compound & space group & case & functional & remark & result \\
\hline
TiTaCo$_2$Si$_2$ & Pmn2$_1$, orthorhombic & (100) surface, 7.3 Å thick & DFT (PBEsol) & - & electronic DOS in a window of about ±0.2 eV centered on the Fermi energy 1.087 states/eV per atom \\
CoNiAl$_2$ & - & (110) thin film, thickness ≈ 10 Å, Cu substituted for the outermost Al & DFT (PBEsol) & - & computed bandgap 0.00 eV \\
rutile MoO$_2$ & P4$_2$/mnm, tetragonal & (100) surface, 4.7 Å thick & optB88-vdW & doubtful: it includes the strain energy of another functional's geometry & surface energy σ 1.56 J/m2 \\
Cs$_2$PtC$_2$ & P$\bar{3}$m1, trigonal & platinum-site gold, 1 out of 6 & DFT (PBEsol) & doubtful: the moment doesn't fit the electron count, so bands are partly filled on this k-mesh & total magnetic moment per cell 0.777 Bohr magnetons; maximum local spin moment 0.033 Bohr magnetons \\